DFT results

At the HSE level, an interstitial Au atom (Au_i) in monoclinic HfO2 (total magnetic moment 0 μB for q = +3 and 1 μB for q = +2) (remark: one charge is never the lowest (negative U); the host also self-traps holes; such barriers missed their lab check, and real ones can be far lower) shows a classical hole trapping barrier from configuration-coordinate potential energy curves, defect charge +2 before capture of 0.18 eV and a Marcus barrier for hole capture in charge state +2 of 0.12 eV.
According to HSE, a vacancy of Si in zinc-blende SiGe (F-43m) (an ordered alloy, net spin 2 μB at charge -2 and 1 μB at charge -3) (remark: the spin is unsure; such barriers missed their lab check, and real ones can be far lower) has a classical barrier for electron capture at charge state -2 (configuration-coordinate diagram) of 0.02 eV, a ΔEb for e⁻ capture (Marcus), initial charge state -2 of 0.02 eV and a Marcus barrier for hole capture in charge state -3 of 1.65 eV.